Q: What does DFT (LDA) give for Va(Mg)⁰ (next to 3 S and 1 Se) in Mg2Cd2S3Se (R3m, No. 160) (32-atom cell, from the pure elements) (remark: doubtful: it includes the strain energy of another functional's geometry)?
A: The E_form is 5.57 eV.